Computed values

| crystal | space group | case | theory | remark | result |
|---|---|---|---|---|---|
| RbTiBr3 | P6_3/mmc | biaxial ε∥ = -2.4%, (11-20) plane | PET-OMat-S (machine-learned potential) | - | strain energy per atom 3.259 meV/atom; average in-plane stress (σxx + σyy)/2 (tensile > 0) -0.637 GPa |
| In5AlN3As3 | P3m1 | +1.5% shear strain between [0001] and [11-20] | PET-OMat-S (machine-learned potential) | - | strain energy per atom 0.251 meV/atom; shear stress τ 0.304 GPa |
| tetragonal potassium niobate | - | under biaxial strain of +2% in the (110) plane, other dimensions fixed | PET-OMAD-S+D3(BJ) (machine-learned potential) | - | strain energy per atom 9.866 meV/atom; average in-plane stress (σxx + σyy)/2 (tensile > 0) 5.901 GPa |
| InCuTiCl6 | P312 | biaxial ε∥ = +0.75%, (0001) plane | PET-OMAD-S (machine-learned potential) | - | strain energy per atom 0.340 meV/atom; average in-plane stress (σxx + σyy)/2 (tensile > 0) 0.270 GPa |
| In2Al4PSb5 | Cm | under biaxial strain of -3.6% in the (001) plane, other dimensions fixed | MACE-MPA-0 (machine-learned potential) | - | strain energy per atom 32.98 meV/atom; average in-plane stress (σxx + σyy)/2 (tensile > 0) -5.314 GPa |
| MnCo4Te6 | R-3 | biaxial ε∥ = -2%, (0001) plane | PET-OMat-S (machine-learned potential) | not the ground state | strain energy per atom 5.218 meV/atom; average in-plane stress (σxx + σyy)/2 (tensile > 0) -2.147 GPa |
| HfTa4C3N | Cm | +1% strain along the [100] axis, no transverse cell relaxation | PET-OMAD-S (machine-learned potential) | - | strain energy per atom 1.591 meV/atom; uniaxial stress (tension positive) 4.153 GPa |
| Nb3B2 | P4/mbm | uniaxial [110] strain of +2% | PET-MAD-S 1.6 (machine-learned potential) | - | strain energy per atom 5.103 meV/atom; uniaxial stress (tension positive) 6.418 GPa |
| Y6PdIn2 | P-62m | +3.6% shear deformation between [1-100] and [11-20] | MACE-MPA-0 (machine-learned potential) | - | strain energy per atom 2.088 meV/atom; shear stress τ 0.644 GPa |
| HfGa2-type TiAl2 | - | biaxial ε∥ = +3%, (001) plane | MEAM (force field) | - | strain energy per atom 17.37 meV/atom; average in-plane stress (σxx + σyy)/2 (tensile > 0) 5.313 GPa |
| Mg2GeSiO6 | Cc | uniaxial [001] strain of -2.4% | PBEsol | - | strain energy per atom 4.161 meV/atom; uniaxial stress (tension positive) -4.939 GPa |
| Ti4Al3 | P6/mmm | uniaxial [11-20] strain of +1% | SevenNet-0 (machine-learned potential) | - | strain energy per atom 0.445 meV/atom; uniaxial stress (tension positive) 0.865 GPa |
| Ag2HgSiSe2Te2 | Pm | -3.6% strain along the [001] axis, no transverse cell relaxation | PBEsol | - | strain energy per atom 8.308 meV/atom; uniaxial stress (tension positive) -2.453 GPa |
| Ag3AuCd2O8 | P-1 | biaxial ε∥ = -1.2%, (010) plane | r²SCAN | - | strain energy per atom 2.314 meV/atom; average in-plane stress (σxx + σyy)/2 (tensile > 0) -2.300 GPa |
| double perovskite Sr2AlTaO6 | Fm-3m | +1.5% biaxial strain in the (110) plane, other dimensions held | PET-OMAD-S (machine-learned potential) | - | strain energy per atom 6.709 meV/atom; average in-plane stress (σxx + σyy)/2 (tensile > 0) 5.899 GPa |
| InAl3As2P2 | P3m1 | -1.5% strain along the [11-20] axis, no transverse cell relaxation | PET-OMAD-S (machine-learned potential) | - | strain energy per atom 1.982 meV/atom; uniaxial stress (tension positive) -1.857 GPa |
| CaCuAsF | P4/nmm | uniaxial [100] strain of +0.5% | PET-OMat-S (machine-learned potential) | - | strain energy per atom 0.010 meV/atom; uniaxial stress (tension positive) 0.083 GPa |
| Sb2PTe3 | Cm | uniaxial [001] strain of +0.5% | r²SCAN+D3(BJ) | doubtful: the cells may differ in a second way, such as a distortion that only some of them made, so their differences needn't come from the stated change | strain energy per atom -1.439 meV/atom; uniaxial stress (tension positive) 0.179 GPa |
| B-tantalum pentoxide | C2/c | uniaxial [100] strain of -3% | PBEsol | - | strain energy per atom 9.112 meV/atom; uniaxial stress (tension positive) -7.866 GPa |
| ordered Ta0.5Nb0.5As | Imm2 | under biaxial strain of +2.4% in the (001) plane, other dimensions fixed | r²SCAN | - | strain energy per atom 26.07 meV/atom; average in-plane stress (σxx + σyy)/2 (tensile > 0) 9.613 GPa |
| Zn3Al2S5Se | R3 | +1% biaxial strain in the (0001) plane | PET-OMat-S (machine-learned potential) | - | strain energy per atom 1.324 meV/atom; average in-plane stress (σxx + σyy)/2 (tensile > 0) 1.016 GPa |
| Rb2K2AuBr2Cl | P2/m | biaxial ε∥ = +1.2%, (001) plane | r²SCAN | - | strain energy per atom 0.544 meV/atom; average in-plane stress (σxx + σyy)/2 (tensile > 0) 0.215 GPa |
| BaSr2Ti3O9 | P4/mmm | biaxial ε∥ = +3%, (100) plane | LDA+U | - | strain energy per atom 25.13 meV/atom; average in-plane stress (σxx + σyy)/2 (tensile > 0) 10.51 GPa |
| Ir2InB | Cmcm | uniaxial [010] strain of +0.5% | PET-OMat-S (machine-learned potential) | - | strain energy per atom 0.251 meV/atom; uniaxial stress (tension positive) 1.171 GPa |
| Xe | Im-3m | +1.2% shear strain between [001] and [110] | LDA | - | strain energy per atom 0.135 meV/atom; shear stress τ 0.074 GPa |
| Hf5Mn4Cu | P4/mmm | uniaxial [110] strain of -2.4% | MACE-MPA-0 (machine-learned potential) | - | strain energy per atom 5.120 meV/atom; uniaxial stress (tension positive) -4.196 GPa |
| Pt5Cu2Al7 | Cmmm | biaxial ε∥ = -2.4%, (001) plane | PBEsol | doubtful | strain energy per atom 9.264 meV/atom |
| ordered Ta0.625Nb0.375 | P4/mmm | biaxial ε∥ = +1.5%, (001) plane | SOGGA | doubtful | strain energy per atom 6.273 meV/atom |
| MgSc2S4 | Fd-3m | +3% uniaxial strain along [001] | PET-MAD-S 1.6 (machine-learned potential) | - | strain energy per atom 3.593 meV/atom; uniaxial stress (tension positive) 1.862 GPa |
| Ni2AuCuIn8 | P422 | +2.25% shear deformation between [001] and [110] | PET-MAD-S 1.6 (machine-learned potential) | - | strain energy per atom 0.349 meV/atom; shear stress τ 0.236 GPa |
| gallium vanadate | Cmcm | +1.5% strain along the [100] axis, no transverse cell relaxation | PET-OMat-S+D3(BJ) (machine-learned potential) | - | strain energy per atom 2.017 meV/atom; uniaxial stress (tension positive) 3.618 GPa |
| Mn2FeAl3 | P4/mmm | biaxial ε∥ = -2%, (001) plane | PBEsol | doubtful | strain energy per atom 6.844 meV/atom |